Computed values

| compound | symmetry | case | functional | lowest q = 0 optical phonon frequency ν_opt (minus sign if imaginary) [cm^-1] |
|---|---|---|---|---|
| tetragonal Cl7K3Si | P4/mbm | - | SevenNet-l3i5 (machine-learned potential) | -34.85 |
| C8H8N2O2 | C2/c | at 1.5 GPa | r²SCAN+D3(BJ) | 82.51 |